Simulation summary

According to BEEF-vdW, Co2Nb3Ge4 in #12 has a near-Fermi-level density of states (DOS, window half-width ≈ 0.2 eV) of 0.625 states/eV per atom, a spin polarization around the Fermi energy of -8.34 % and a largest on-site spin moment of 0.454 Bohr magnetons. According to HLE17, CsMnO2 in #227 has a near-Fermi-level density of states (DOS, window half-width ≈ 0.2 eV) of 0.300 states/eV per atom, a spin polarization around the Fermi energy of 100 % and a largest on-site spin moment of 3.863 Bohr magnetons. According to DFT (PBEsol), CaPt2Au4 in #139 (uniaxial strain ∥ [110]: +2.4%, transverse dimensions constant) has a near-Fermi-level density of states (DOS, window half-width ≈ 0.2 eV) of 0.415 states/eV per atom, a strain energy of 7.383 meV per atom and a uniaxial stress (+ tensile, − compressive) of 5.128 GPa. According to rev-vdW-DF2, TiTa2S2Se4 in #156 has a near-Fermi-level density of states (DOS, window half-width ≈ 0.2 eV) of 0.763 states/eV per atom. At the BLYP level, Zr3IrCoNiAl3 in #174 (+2.4% equibiaxial strain in (0001)) shows a near-Fermi-level density of states (DOS, window half-width ≈ 0.2 eV) of 0.510 states/eV per atom. At the DFT (r2SCAN) level, Ba2RuCoO6 in Fm-3m shows a near-Fermi-level density of states (DOS, window half-width ≈ 0.2 eV) of 0.502 states/eV per atom, a spin polarization around the Fermi energy of -25.90 % and a largest on-site spin moment of 2.963 Bohr magnetons. According to hybrid DFT (HSE06), Ru3CoNiGa5 in #99 (at 8 gigapascals) has a near-Fermi-level density of states (DOS, window half-width ≈ 0.2 eV) of 0.287 states/eV per atom. At the DFT-LDA level, Ta4C3P in #166 shows a near-Fermi-level density of states (DOS, window half-width ≈ 0.2 eV) of 0.378 states/eV per atom. At the DFT (r2SCAN) level, TaCu4Al3 in #123 (remark: doubtful) shows a near-Fermi-level density of states (DOS, window half-width ≈ 0.2 eV) of 0.225 states/eV per atom. According to DFT-LDA, Al4NAs3 in #38 has a near-Fermi-level density of states (DOS, window half-width ≈ 0.2 eV) of 0.118 states/eV per atom. According to hybrid DFT (HSE06), Ni7Pd2 in #189 (remark: doubtful: the cell isn't fully relaxed) has a near-Fermi-level density of states (DOS, window half-width ≈ 0.2 eV) of 0.315 states/eV per atom, a spin polarization around the Fermi energy of -36.11 % and a largest on-site spin moment of 1.032 Bohr magnetons. According to LDA (VWN), TiSnSe2Te2 in #10 has a near-Fermi-level density of states (DOS, window half-width ≈ 0.2 eV) of 0.550 states/eV per atom. At the v2-sregTM level, Cu2Al5 in #139 (-1.5% equibiaxial strain in (100)) shows a near-Fermi-level density of states (DOS, window half-width ≈ 0.2 eV) of 0.358 states/eV per atom. According to DFT (r2SCAN), Ti2Mg5 in #166 has a near-Fermi-level density of states (DOS, window half-width ≈ 0.2 eV) of 0.582 states/eV per atom. At the N12 level, SrMgAg2Au3 in C2 shows a near-Fermi-level density of states (DOS, window half-width ≈ 0.2 eV) of 0.339 states/eV per atom. According to DFT-LDA, CoAg2CuIn2 in #156 has a near-Fermi-level density of states (DOS, window half-width ≈ 0.2 eV) of 0.725 states/eV per atom, a spin polarization around the Fermi energy of -54.94 % and a largest on-site spin moment of 1.007 Bohr magnetons.